Computed values

Calculations on cleavage on the (10-11) plane of Y (space group P63/mmc) (cut between atomic planes 2.32 Å apart) with DFT-r2SCAN (remark: a lower, probably false magnetic state was set aside) yield a number of broken bonds per unit area of 29.1 per nm² and a longitudinal modulus along the plane normal of 73 GPa.
With DFT-r2SCAN, we obtain for cleavage along the (100) plane of tetragonal TiAl (titanium monoaluminide) (space group P4/mmm) (L10 structure, cut between atomic planes 1.99 Å apart, with Ti and Al outermost on both sides) a number of broken bonds per unit area of 49.5 per nm² and a longitudinal modulus along the plane normal of 189 GPa.